DFT results

With RPBE at r2SCAN's lattice, we obtain for interstitial P in zinc-blende InP (F-43m) (charge +1, Cs symmetry) an interatomic distance d_P–P from the defect P, averaged over 2 adjacent P atoms (single-k-point calculation, 64-site supercell) of 2.230 angstrom.